Compound, Symmetry, Case, Method, Mean atomic volume [Å³/atom]
Na2TlInBr4, P2/m, -1.5% uniaxial strain along [100], LDA, 28.6